Computed values

crystal & space group & functional & net magnetic moment [μB per atom] \\
\hline
Mo₃S₄ & R3̄, rhombohedral & r²SCAN & 0.00 \\